Calculated properties

[optB88-vdW//rev-vdW-DF2] SiH2CH3* → SiHCH3* + H* on Si-terminated HfSi(210) (b < c < a) (remark: not checked against measurements): reaction energy at infinite separation of the adsorbed species = 0.13 eV
[r2SCAN on HSE06 geometries] MgO (#225), substitutional Ti on the Mg site paired with a vacancy on the Mg sublattice (TiMg–VMg), charge +2, spin 1, about C2v symmetry (remark: HSE06, which gave the structure, may spread the hole too far): total magnesium spin population = -0.04 electrons, total oxygen spin population = 2.05 electrons, total titanium spin population = 0.00 electrons
[PBEsol on HSE06 geometries] quartz (SiO2) (#154), substitutional Bi on the Si site (BiSi), charge 0, spin 1/2, about C1 symmetry, nucleus: O with 1 Si at 1.60 Å and 1 Bi at 2.02 Å, 3.15 Å from the atom with the most spin: isotropic ¹⁷O hyperfine constant A_iso = -50.7 MHz, uniaxial hyperfine constant b of the oxygen-17 nucleus (A∥ = a + 2b) = -11.4 MHz, CQ(¹⁷O) = -5.83 MHz, net unpaired spin inside the atomic Voronoi polyhedron = 0.069 electrons
[ωB97X-D3(BJ)] the transition state of the gas-phase ligand exchange InH2Cl + SiH4 → InH3 + SiH3Cl, singlet path: Si-Cl distance (forming bond) = 2.35 Å, Mayer bond order of the developing silicon–chlorine bond = 0.66
[HSE06] wurtzite GaN (P63mc), Ca on Ga's site next to a vacancy of N, in its lowest form at each charge (remark: not checked against measurements): (+/0) defect level above the top of the valence band = 0.88 eV, pressure derivative of the (+1/0) level position above the valence-band maximum = -28 meV/GPa, shift per unit pressure of the (+1/0) trap depth measured from the conduction band edge, EC − ET = 66 meV/GPa
[G0W0@ωB97X-D3(BJ)//ωB97X-D3(BJ)] gaseous AlMe2(NH2), name: amidodimethylaluminium (remark: not checked against measurements): electron binding energy of occupied level 2, numbered downward from the highest with degenerate levels taken together = 10.1 eV, electron binding energy of occupied level 3, numbered downward from the highest with degenerate levels taken together = 11.5 eV, electron binding energy of occupied level 4, numbered downward from the highest with degenerate levels taken together = 13.7 eV, electron binding energy of occupied level 5, numbered downward from the highest with degenerate levels taken together = 13.9 eV, electron binding energy of occupied level 6, numbered downward from the highest with degenerate levels taken together = 14.7 eV, electron binding energy of occupied level 7, numbered downward from the highest with degenerate levels taken together = 16.2 eV
[PBEsol] Mo (#229), randomly distributed Sn_Mo substitutional defects, 6.0 per 100 lattice sites: typical spacing from one tin atom to the closest other tin atom = 3.30 Å, typical nearest-neighbor distance from Sn to Mo = 2.75 Å, typical spacing from one molybdenum atom to the closest other molybdenum atom = 2.65 Å
[HSE06 on r2SCAN geometries] amorphous Ga-Zn oxide (Ga:Zn = 1:2), O atom (bonded to 1 Ga and 2 Zn at 1.80 to 1.92 Å), defect-free, quenched sample 5 (remark: such values missed their lab check; a learned potential made the glass): ¹⁷O quadrupole coupling constant (C_Q) = 4.65 MHz
[r2SCAN] amorphous Ga-Zn-O with Ga:Zn = 1:1, O atom (bonded to 1 Ga and 2 Zn; 3.27 Å from the defect) at interstitial H (charge -1; as a hydroxyl; nearest metals Ga at 2.5 Å, Zn at 2.6 Å, Zn at 2.8 Å, Zn at 2.8 Å and Ga at 3.1 Å) (remark: such values missed their lab check; a learned potential made the glass; metals trap two of the electrons; includes a lasting rearrangement of the glass): ¹⁷O quadrupole coupling constant (C_Q) = 4.37 MHz, EFG asymmetry parameter η = 0.58
[r2SCAN+rVV10] vitreous GeS2, reaction S-S + H2O → S-OH + H-S of one molecule with one S-S bond, at one 2.02 Å bond picked as typical, with the attacked S bonded to 1 S and 1 Ge, and the leaving S to 1 S and 1 Ge at an angle of 105° to the bond (remark: this method missed its lab check on reaction energies; a learned potential made the glass): ΔE_rxn (vs. free molecule + empty glass, negative = favourable) = 0.65 eV
[RPBE on r2SCAN geometries] NbN (#187), substitutional Be on the Nb site (BeNb) (remark: not checked against measurements): solution energy of Be relative to bulk Be and bulk Nb = 3.14 eV
[r2SCAN] a-InGaZnO (In:Ga:Zn = 2:3:1), Ga atom (bonded to 4 O; to 5 O without the defect; 3.53 Å from the defect) at interstitial H (charge -1; as a hydroxyl; nearest metals In at 2.6 Å, Ga at 2.8 Å, In at 2.9 Å, Ga at 3.0 Å and In at 3.1 Å) (remark: such values missed their lab check; a learned potential made the glass; metals trap two of the electrons, and in HSE06 such forms are almost never as stable as charge +1; includes a lasting rearrangement of the glass; the sign means little, as η is near 1): nuclear quadrupole coupling constant C_Q of ⁷¹Ga = -16.3 MHz, EFG asymmetry parameter η = 1
[HSE06] cassiterite (SnO2), substitutional Tc on the Sn site (TcSn), charge 0, spin 3/2, about D2h symmetry, nucleus: Sn with 6 O at 2.06 to 2.07 Å, 3.71 Å from the atom with the most spin, mean of 4 alike, the higher in isotropic coupling's size of 2 such (remark: the isotropic part lacks core polarization): smallest-magnitude ¹¹⁹Sn A-tensor principal component = -33.3 MHz, intermediate-magnitude principal component of the tin-119 hyperfine interaction = -33.6 MHz, largest-magnitude principal value of the ¹¹⁹Sn hyperfine tensor = -37.7 MHz
[HSE06] ferroelectric orthorhombic HfO2, substitutional C on the O site paired with substitutional Ta on the Hf site (CO–TaHf), in its lowest form at each charge (remark: not checked against measurements): variation in defect formation energy with Fermi level at the top of the valence band, charge state +3, isotropic volume change of -1.5% = 85 meV, variation in defect formation energy with Fermi level at the top of the valence band, charge state +3, isotropic volume change of +1.5% = -105 meV, formation energy at -2% (001) biaxial strain relative to the unstrained crystal, charge state +3, Fermi level at the valence band maximum = 216 meV, formation energy at +2% (001) biaxial strain relative to the unstrained crystal, charge state +3, Fermi level at the valence band maximum = -258 meV, ΔE^f (q = +3, EF = Ev, σ ∥ [100], ε = -1%) = 50 meV, ΔE^f (q = +3, EF = Ev, σ ∥ [100], ε = +1%) = -55 meV
[r2SCAN+rVV10 on rescaled rev-vdW-DF2 geometries] Ru in place of one Si atom 5.1 Å below the Si/Ti-terminated Ti5Si3(0001) surface (remark: the same calculation in rev-vdW-DF2 missed its lab check on pure metals; the slab may have a lower magnetic state; run without spin, though it may be magnetic): energy to replace one silicon atom with ruthenium using the elemental solids as reservoirs = 1.77 eV
[HSE06] 3C-SiC, substitutional Fe on the Si site (FeSi), 3C polytype, charge -1, spin 5/2, about Td symmetry, nucleus: C with 3 Si at 1.85 Å and 1 Fe at 2.00 Å, 2.0 Å from the atom with the most spin, mean of 4 alike: ¹³C Fermi contact term a = 3.38 MHz, dipolar ¹³C hyperfine coupling constant T (A∥ = a_iso + 2T) = 2.79 MHz, net unpaired spin inside the atomic Voronoi polyhedron = 0.143 electrons, s-projected spin magnetization within the atom's PAW sphere = 0.004 electrons, p contribution to the site's PAW-sphere spin magnetisation = 0.061 electrons
[binary-encounter-Bethe (BEB) theory on Hartree-Fock orbitals with an ωB97M-V threshold] gaseous Pd(MeCp)(allyl), name: (allyl)(methylcyclopentadienyl)palladium (remark: not checked against measurements): total electron-impact ionization cross section at 8 eV = 0.306 Å², total electron-impact ionization cross section at 10 eV = 1.36 Å², total electron-impact ionization cross section at 12 eV = 2.44 Å², total electron-impact ionization cross section at 15 eV = 4.84 Å², total electron-impact ionization cross section at 20 eV = 10.1 Å², total electron-impact ionization cross section at 30 eV = 18.0 Å²
[r2SCAN+rVV10] a single Pd adatom on bare CoSi2(111), ending in a Si-Co-Si trilayer (remark: this method missed its lab check on barriers): lowest-barrier direction's hop activation energy = 1.161 eV
[LDA] polar Pca2₁ phase of ZrO2 with 3.12 cat.% Ge and 3.12 cat.% Ce, stress-free, one quasi-random Zr30GeCeO64 cell, single domain, axis 1 the long one and 3 along the polarization as counted from fluorite (remark: not checked against measurements): elastic stiffness C44 = 82 GPa, elastic stiffness C55 = 83 GPa, elastic stiffness C66 = 119 GPa
[r2SCAN] amorphous InGaZnO4 quenched at 3 K/ps, O atom (bonded to 3 In and 1 Zn; 3.38 Å from the defect) at an O vacancy (charge 0; the missing O was bonded to 1 In, 1 Ga and 1 Zn; nearest metals Zn at 1.5 Å, In at 1.6 Å, Ga at 2.6 Å, Ga at 3.3 Å and In at 3.7 Å) (remark: not checked against measurements; a learned potential made the glass; with the core hole its sign may differ): initial-state ΔBE(O 1s) vs. the O mean in the defect-free film = -0.40 eV, O 1s binding energy shift in the initial-state approximation, relative to the same atom without the defect = -0.42 eV
[BEEF-vdW on rev-vdW-DF2 geometries] clean Co(0001), ordered monolayer of the thiol C6H5F9S (R-SH → RS* + ½ H2, R = 1H,1H,2H,2H-perfluorohexyl), 3.17 molecules per nm², 1 per cell (remark: not checked against measurements): SAM formation energy per molecule vs the unfunctionalized surface and gas-phase precursor (negative if exothermic) = -1.63 eV, bare-surface work function Φ0 = 5.14 eV
[LAK on r2SCAN geometries] substitutionally Sb-doped Zn2SnO4 (P4122) (12.5% of Zn sites, 3.1×10²¹ cm⁻³), periodic array of neutral dopants, site beside 4 O, at the undoped r2SCAN lattice, site symmetry 2, no spin-orbit coupling (remark: not checked against measurements; its carriers are neither clearly free nor bound): Ē(Sb p, CB) − E_VBM = 5.34 eV, bottom of the Sb p level in the conduction band (above the valence band edge) = 4.45 eV, upper edge of the Sb p band in the conduction band, relative to the VBM = 6.15 eV, fractional occupation of the Sb p level in the CB = 0.0 %, share on Sb of the Sb p level in the conduction band = 38 %
[rev-vdW-DF2 on r2SCAN+rVV10 geometries] FSG (SiOF) with 7 at.% F (modeled as Si36F8O68), reaction Si-O + H2S → Si-SH + H-O of one molecule with one Si-O bond, mean over 3 typical bonds (remark: barely checked against measurements; the glass is a bond-switching model; probably about 0.2 eV too low, to judge by coupled cluster on molecules; at some sites the attacked bond doesn't fully break): transition-state energy relative to the gas-phase molecule and pristine glass = 2.00 eV, Ea (from the molecule's lowest state next to the bond) = 2.15 eV
[PBEsol on HSE06 geometries] zircon-type HfSiO4, substitutional Ti on the Hf site paired with a vacancy on the Si sublattice (TiHf–VSi), charge -1, spin 1/2, about C2v symmetry, nucleus: Ti with 6 O at 1.75 to 2.37 Å, part of the defect, 3.43 Å from the atom with the most spin: net unpaired spin inside the atomic Voronoi polyhedron = 0.001 electrons
[BEEF-vdW on rev-vdW-DF2 geometries] clean Rh(111), ordered monolayer of the carboxylic acid C12H24O3 (R-COOH → RCOO* + ½ H2, R = 11-hydroxyundecyl), 4.02 molecules per nm², 1 per cell (remark: not checked against measurements): SAM formation energy per molecule vs the unfunctionalized surface and gas-phase precursor (negative if exothermic) = -1.36 eV, bare-surface work function Φ0 = 5.36 eV
[optB88-vdW//rev-vdW-DF2] HCOOH* dissociation to COOH* and H* on the Ir(111) surface at a Cp precoverage of 1.9 nm⁻², 1.61 nm² cell (remark: the same calculation in rev-vdW-DF2 missed its lab check on clean surfaces' barriers; the layer has a lower arrangement that the search missed; the clean surface's cell may differ in width): ΔEa,app (covered − clean), with gas-phase reference states = -0.07 eV
[HSE06 ΔSCF on r2SCAN+rVV10 geometries] H:Si0.5Ge0.5(100)-(2×1) with both atoms of every dimer singly H-terminated, F atom (in C5H3F6O2; bonded to C; one of 6 alike) of reacted hexafluoroacetylacetone (enol) (turned into C5H3F6O2 (with H from the slab, on Si)), coverage 0.82 per nm² (remark: not checked against measurements; one random arrangement of the alloy; other products may be lower): core-level F 1s binding-energy shift relative to F bonded to C in gaseous Hhfac, a mean over 6 such atoms = -1.74 eV
[r2SCAN] amorphous In-Ga oxide (In:Ga = 2:1), Ga atom (with a share of the trapped electrons; neighbours O at 1.83, 1.86 and 1.91 Å; nearest metal In at 2.64 Å; 3.37 Å from the defect) at interstitial H (charge -1; as a hydroxyl; nearest metals In at 2.6 Å, In at 2.8 Å, In at 2.8 Å, In at 2.8 Å and Ga at 2.8 Å) (remark: such values missed their lab check; a learned potential made the glass; metals trap two of the electrons, and in HSE06 such forms are almost never as stable as charge +1; includes a lasting rearrangement of the glass; the sign means little, as η is near 1): nuclear quadrupole coupling constant C_Q of ⁷¹Ga = 15.9 MHz, EFG asymmetry parameter η = 0.93
[rev-vdW-DF2] NiSi2(111) surface reaction SiHCl3* → SiCl3* + H* (Si-terminated slab, 15.6 at./nm² of preadsorbed Si), 1.15 nm² cell: silicon-hydrogen distance in the activated complex (bond being broken) = 1.64 Å, rigid-slab imaginary frequency at the first-order saddle point, given as a positive number = 69 cm⁻¹, Bader charge on the adsorbate in the transition state (net) = -0.38 e, change in forward activation energy on including zero-point energy = -0.09 eV
[RPBE] a regular Ga-O bond near the interface of Al2SiO5 on GaN(0001), 0.1 Å into the amorphous Al2SiO5 from interface 1, the Ga face, (0001), of GaN against Al2SiO5, total charge 0, reaction: Ga-O + H2 → Ga-H + H-O (remark: one path at one site in one model; the products have a lower arrangement; not checked against measurements): energy of the final state with respect to the neutral site plus free H2 = 2.44 eV
[TASK on r2SCAN+rVV10 geometries] a shorted capacitor of wurtzite Al0.86B0.14N (0001) between Nb-ended NbN(111) electrodes, 8 cation planes thick, ordered alloy with zigzag chains of the rarer cation, rock-salt NbN strained to fit the film, single domain (remark: the same calculation in r2SCAN+rVV10 missed its lab check; an electrode reconstructed; an interface reacted; includes any change in the interface's bonding): ΔφBn on switching P from pointing toward the electrode to pointing away from it = -0.47 eV
[HSE06 ΔSCF] amorphous Al2O3/amorphous SiO2 heterostructure, O atom (bonded to 3 Al at 1.77 to 1.85 Å; 2.0 Å from the defect's centre; 1.6 Å into the amorphous Al2O3 from the interface) at an O vacancy with added 2 H (charge +2; 3.0 Å into the amorphous Al2O3 from the interface) in a stack (remark: atoms' shifts narrowly missed their lab check; one small model of the interface): O 1s binding energy shift relative to the average inside the defect-free amorphous Al2O3 = 1.69 eV